{"compound": "CuAl3O6 (copper aluminum oxide)", "space_group": "#5", "method": "r2SCAN+U, quasi-harmonic to first order", "α_V/3 (300 K, r2SCAN+U) [ppm/K]": 6.1, "mean linear thermal expansion coefficient from 300 to 1000 K calculated with r2SCAN+U [ppm/K]": 8.2, "mode-averaged Gruneisen parameter ⟨γ⟩ at T = 300 K calculated with r²SCAN+U": 1.34, "r2SCAN+U thermal pressure coefficient at 300 K [MPa/K]": 4.26}